Simulation summary

Crystal & Space group & System & Functional & Remark & Result \\
\hline
PtV$_2$Te$_6$ & C2/m & - & HLE17 & - & net spin moment 0.4 μB/atom \\
ScTaFe$_4$ & F$\bar{4}$3m & neutral vacant scandium site (Va$_\text{Sc}$), simulation box of 24 atoms & DFT (PBEsol) & - & density of electronic states g(E) within roughly 0.4 eV on either side of the Fermi level 0.952 states/eV per atom; spin polarization near the Fermi level -2.34 %; M$_{tot}$ per cell 21.52 Bohr magnetons; largest local magnetic moment (spin contribution) 1.811 Bohr magnetons \\
ordered PtSe$_{1.8}$Te$_{0.2}$ & P1 & niobium at the platinum position (Nb$_\text{Pt}$) (site 5 of 5), 1 out of 10 & HSE06 hybrid DFT & - & density of electronic states g(E) within roughly 0.4 eV on either side of the Fermi level 0.233 states/eV per atom \\
InGaAl8N10 & P4/m & - & PET-OMat-S (machine-learned potential) & - & arithmetic mean of the Voigt and Reuss shear moduli 169.6 GPa; isotropic Young's modulus in the Voigt–Reuss–Hill (VRH) scheme 405.8 GPa; maximum phonon frequency at Γ (simulation cell) 786.0 cm-1; enthalpy of mixing ΔH$_{mix}$ from the I4/m end members GaAl$_4$N$_5$ and InAl$_4$N$_5$ 9.866 meV/atom; Poisson's ratio from the Hill-averaged bulk and shear moduli 0.196; longitudinal acoustic velocity (polycrystalline average) 9.512 km/s \\
BaPt2Sb2 & C2/m & neutral Pt vacancy (next to 1 Pt and 4 Sb), 40-atom cell & r2SCAN meta-GGA & - & density of electronic states g(E) within roughly 0.4 eV on either side of the Fermi level 0.470 states/eV per atom \\
AuSn & Pnma & (100) surface plane, 8.7 Å thick & HISS & - & work function 4.5 eV \\
NbW & Amm2 & - & DFT (PBEsol) & - & cell volume per atom 16 A^3/atom \\
MgIrNiGa & F-43m & Ca substituting for Mg, 12.5% Ca & BLYP & - & density of electronic states g(E) within roughly 0.4 eV on either side of the Fermi level 0.398 states/eV per atom \\
inverse perovskite Sr$_3$GeO & Pnma & (001) surface plane, 3.5 Å thick & HSE06 hybrid DFT & - & theoretical VBM–CBM gap 0.4 eV \\
SrNb$_2$V$_2$O$_{11}$ & Cm & tin at the vanadium position (Sn$_\text{V}$) (site 1 of 2), 1 out of 4 & r2SCAN meta-GGA & - & M$_{tot}$ per cell 1 Bohr magnetons; largest local magnetic moment (spin contribution) 0.817 Bohr magnetons \\
ordered Ga$_{0.5}$Al$_{0.5}$P & P2$_1$/m & (001) surface plane, 6.4 Å thick & GAM & - & electron affinity 3.1 eV \\
WVO$_4$ & I4$_1$md & (110) surface plane, 4.7 Å thick & r2SCAN meta-GGA & doubtful & largest local magnetic moment (spin contribution) 1.369 Bohr magnetons \\
RbGeO$_6$I & P312 & (11$\bar{2}$0) surface plane, 7.6 Å thick & HSE06 hybrid DFT & - & theoretical lowest direct band-gap energy E$_{dir}$ 2.836 eV \\
LaTaO$_4$ & Cmc2$_1$ & barium at the lanthanum position (Ba$_\text{La}$), 1 out of 4 & LAK & doubtful: it includes the strain energy of another functional's geometry & substitutional energy 4.2 eV \\
rock-salt NpAs & - & (001) surface plane, 5.7 Å thick & DFT (PBEsol) & - & surface energy σ 1.0 J m⁻² \\
Pt3NiAl2 & C2/m & - & r2SCAN+SOC & - & density of electronic states g(E) within roughly 0.4 eV on either side of the Fermi level 0.392 states/eV per atom \\
Ag2InBS4 & I-4 & (100) surface, 11.1 Å film & HSE06 hybrid DFT & - & electron affinity 3.4 eV \\
MgHgTe2 & P-4m2 & neutral Hg vacancy, 32-atom cell & r2SCAN meta-GGA & - & average outward displacement of the defect's nearest neighbors -0.237 Å; maximum host-atom displacement 0.239 Å \\
YBi$_3$Mo$_4$N$_{12}$ & C2 & - & r2SCAN meta-GGA & - & mean interatomic distance between yttrium and its 6 nearest neighbouring atoms 2.396 Å; mean interatomic distance between bismuth and its 6 nearest neighbouring atoms 2.565 Å \\
LaPt$_2$B & P3$_2$12 & barium at the lanthanum position (Ba$_\text{La}$), 1 out of 9 & r2SCAN meta-GGA & - & lattice constant a 5.592 Å; length of lattice vector c 7.917 Å; doped-site bond distance d$_{avg}$, averaged over the 14 nearest neighbours 3.213 Å; relative change in volume per atom 0.542 % \\
Ca$_2$Pt$_3$Cu & R$\bar{3}$m & - & r2SCAN meta-GGA & - & lattice constant a 5.475 Å; length of lattice vector c 12.49 Å \\
La2Pd4As3P & P-4m2 & - & DFT (PBEsol) & - & density of electronic states g(E) within roughly 0.4 eV on either side of the Fermi level 0.365 states/eV per atom \\
TiHf$_2$NbO$_8$ & Cmmm & - & MACE-MPA-0 (machine-learned potential) & - & arithmetic mean of the Voigt and Reuss shear moduli 83.12 GPa; isotropic Young's modulus in the Voigt–Reuss–Hill (VRH) scheme 218.6 GPa; Poisson's ratio from the Hill-averaged bulk and shear moduli 0.315; longitudinal acoustic velocity (polycrystalline average) 6.585 km/s; speed of sound (shear waves, polycrystal) 3.421 km/s; elastic Debye temperature θ$_D$ 495.3 K \\
K$_2$LiGaAs$_2$ & Cmce & (110) surface plane, 14.4 Å thick & DFT (PBEsol) & - & E$_{vac}$ − E$_{VBM}$ 3.4 eV \\